{"formula": "ordered ZnS0.5Se0.5", "sg": "R3m, No. 160", "xc": "PBE", "volume per atom [Å3/atom]": 21.8}
{"formula": "Sn3Zn3As4", "sg": "P-42m, No. 111", "xc": "PBE", "remark": "doubtful: it relaxed to a cell whose proportions differ from the given one's by over 8%", "D(E) averaged from about 0.2 eV below to about 0.2 eV above EF [states/eV per atom]": 0.246}
{"formula": "PdNi3Ge4", "sg": "Pm, No. 6", "case": "(010) in-plane biaxial strain of -2.4%", "xc": "optB86b-vdW", "D(E) averaged from about 0.2 eV below to about 0.2 eV above EF [states/eV per atom]": 0.288}
{"formula": "anatase-type zirconia", "xc": "PBEsol", "remark": "without LO-TO splitting", "ω_max(Γ) [cm⁻¹]": 618, "measured": "ZrO2 (monoclinic, P21/c): highest zone-centre phonon 757 cm⁻¹ (highest Raman-active mode, Raman spectroscopy)"}